Q: What does sX-LDA give for BMg2Pd6 (Fm-3m, no. 225)?
A: The computed band-gap energy is 0.00 eV.

When bulk NbRh (phase not stated) is measured, the band gap is 0 eV (a metal, no gap).
Q: What does DFT (LDA) give for the (001) facet of NbRh (P2/m, no. 10) (18.0 Å thick film)?
A: The computed band-gap energy is 0.00 eV.

Task: estimate the DFT (r2SCAN) result for IrLaSb (P-62m, no. 189).
Answer: computed band-gap energy 0.00 eV

Task: estimate the DFT (PBEsol) result for the (11-20) facet of Cl6CsMgTl (P312, no. 149) (9.9 Å thick film).
Answer: computed band-gap energy 1.85 eV

Task: estimate the hybrid DFT (HSE06) result for the (100) facet of CoFeNi2Pt4 (I4/mmm, no. 139) (3.8 Å thick film).
Answer: computed band-gap energy 0.00 eV

Q: What does DFT (r2SCAN) give for MoNi2Pt (I4/mmm, no. 139)?
A: The computed band-gap energy is 0.00 eV.

Task: estimate the hybrid DFT (HSE06) result for the (100) facet of Ir2Si2Sr (I4/mmm, no. 139) (16.4 Å thick film).
Answer: computed band-gap energy 0.00 eV

Task: estimate the r²SCAN+SOC result for the (101) facet of AuBaSc (P4/nmm, no. 129) (12.1 Å thick film).
Answer: computed band-gap energy 0.00 eV

Q: What does DFT (PBEsol) give for BaCo2P4 (I4/mmm, no. 139)?
A: The computed band-gap energy is 0.00 eV.

Task: estimate the HSE12+SOC result for the (11-20) facet of Al3As2InP2 (R3m, no. 160) (6.0 Å thick film).
Answer: computed band-gap energy 1.34 eV

Q: What does DFT (r2SCAN) give for the (110) facet of RuZn4 (I4/m, no. 87) (8.8 Å thick film)?
A: The computed band-gap energy is 0.00 eV.

Q: What does hybrid DFT (HSE06) give for the (11-20) facet of CMn6N2 (P-31m, no. 162) (4.7 Å thick film)?
A: The computed band-gap energy is 0.00 eV.

Task: estimate the hybrid DFT (HSE06) result for Br2ClTl3 (Immm, no. 71).
Answer: computed band-gap energy 3.07 eV

Task: estimate the DFT (PBEsol) result for Fe4Sb4SeS3 (P1).
Answer: computed band-gap energy 0.52 eV

Task: estimate the DFT (r2SCAN) result for As3Ga6NPSb (Pm, no. 6).
Answer: computed band-gap energy 0.00 eV

Task: estimate the DFT (LDA) result for the (11-20) surface of MgZnIn (P-6m2) (6.9 Å film).
Answer: computed band-gap energy 0.00 eV